Computed values

- CdAlCl₅ (No. 82): HSEsol mean atomic volume 25 Å³/atom
- covellite CuS (No. 194): PBEsol magnetic moment per atom 0.0 μB per atom
- GaAl(BO₃)₂ (No. 148): PBE mean atomic volume 9 Å³/atom
- CsNaCdO₂ (No. 12): r2SCAN electronic part of the relative permittivity at the r²SCAN level 3.72
- NaAuTaTe₃ (No. 11): r2SCAN density ρ 8.02 g/cm3, energy relative to competing phases 109 meV per atom, cohesive energy (E_coh) 3.63 eV atom⁻¹, DOS at EF 0.12 per eV per atom
- Li₂MgSiO₄ (No. 121): r2SCAN density ρ 2.69 g/cm3, cohesive energy (E_coh) 5.39 eV atom⁻¹
- Cs2BiTaO6 (Fm-3m): HSE06 magnetic moment per atom 0.0 μB per atom
- CaFe2S4 (Cccm): r2SCAN mean atomic volume 21 Å³/atom